Calculated properties

Compound  Space group  Method  Remark  Onset of direct absorption at 1 per μm [eV]  Calculated onset above band gap [eV]  Onset of direct absorption at 10 per μm [eV]  Direct absorption at 589 nm [per μm]  Efficiency of an ideal solar cell 0.5 μm thick by direct absorption [%]
Fr2HfB2O6  R-3m  r2SCAN shifted to the HSE06 gap  -  5.44  1.16  6.67  0.00  0.0
Cs2IF7  C2/c  r2SCAN shifted to the HSE06 gap  -  5.02  0.02  5.03  0.00  0.0
Ruddlesden–Popper Ta2SrK2O7  -  r2SCAN shifted to the HSE06 gap  -  4.80  1.19  5.30  0.00  0.0
C11H10Br2O3  P21  r2SCAN+rVV10 shifted to the HSE06 gap  -  3.42  0.17  3.70  0.00  1.7
Rb6AuBr3Cl2  C2/m  r2SCAN+rVV10 shifted to the HSE06 gap  -  4.10  0.04  4.10  0.00  0.0
VO3H2  C2/c  r2SCAN+U+rVV10 shifted to the HSE06 gap  -  3.70  0.63  5.63  0.00  0.7
Sr3PbC4O12  R32  r2SCAN shifted to the HSE06 gap+SOC  -  4.79  0.04  4.89  0.00  0.0
DyGdBr6  C2  r2SCAN+rVV10 shifted to the HSE06 gap  4f levels left out  4.88  0.23  5.77  0.00  0.0
In5Cl9  R-3c  r2SCAN+rVV10 shifted to the HSE06 gap  -  3.95  0.27  4.37  0.00  0.1
RbCs2AsO4  Imm2  r2SCAN shifted to the HSE06 gap  -  5.49  0.75  6.28  0.00  0.0
NbLi5O5  C2/m  r2SCAN shifted to the HSE06 gap  -  4.92  0.29  5.39  0.00  0.0
C10H4F2O2S  Pnma  r2SCAN+rVV10 shifted to the HSE06 gap  -  4.60  0.27  4.63  0.00  0.0
C3H10N10O2  P-1  r2SCAN+rVV10 shifted to the HSE06 gap  -  4.41  0.03  4.45  0.00  0.0
TiK3F8  Cmcm  r2SCAN shifted to the HSE06 gap  -  5.18  0.80  5.53  0.00  0.0
Al2BaGe2O8 feldspar  -  r2SCAN shifted to the HSE06 gap  -  6.42  0.49  7.04  0.00  0.0
Bi3O2F5  Pnma  r2SCAN shifted to the HSE06 gap+SOC  -  4.47  0.24  4.91  0.00  0.0